Calculated properties

- CsTaB2O6 in Cm: DFT (r2SCAN) net magnetic moment 0.00 μB per atom
- BaGeO3 in P-1: r2SCAN+rVV10 volume 17.1 Å³ per atom
- FePSe in P21212: DFT (r2SCAN) density 6.31 g/cm³, energy above competing phases 62 meV/atom, cohesive energy 3.85 eV/atom [measured: FePSe (arsenopyrite type, P21/c): density = 6.2 g/cm³ (298 K, X-ray density)]
- potassium cobalt selenide (KCo2Se2) in I4/mmm: r2SCAN+rVV10 (remark: the magnetic order is undecided) net magnetic moment 0.00 μB per atom
- bismuth aluminum rhenium oxide (Bi2AlReO8) in Pm: DFT (r2SCAN) electronic permittivity 3.55, lowest optical vibration at Γ 35 cm⁻¹, highest vibration at Γ, with the longitudinal shift 998 cm⁻¹
- La3Ge2Br3 in C2/m: the learned potential PET-MAD, at its own relaxed structure and not DFT's volume in a learned potential, at its own relaxed structure 30.24 Å³ per atom, formation energy in a learned potential, at its own relaxed structures -1.648 eV per atom, energy above rivals in a learned potential, at its own relaxed structures 25 meV per atom
- SnBaGe3O9 in P-6c2: r2SCAN, for one domain at 0 K size of the longitudinal piezoelectric coefficient d along c 0.0 pC/N
- BaSrHg4 in P6/mmm: DFT (r2SCAN) net magnetic moment 0.00 μB per atom
- CeIr2B2C in I4/mmm: DFT (r2SCAN) density 12.15 g/cm³, energy above competing phases 3 meV/atom, cohesive energy 7.05 eV/atom, states at Fermi level 0.31 per eV per atom
- Pb4ZnTe5 in P3m1: DFT (r2SCAN) density 7.37 g/cm³, energy above competing phases 38 meV/atom, cohesive energy 2.89 eV/atom
- magnesium aluminum selenide (MgAl2Se4) in R-3m: r2SCAN+rVV10 theoretical band gap 1.75 eV
- beryllium manganese fluoride (BeMnF4) in I-42m: r2SCAN+U formation energy -3.18 eV per atom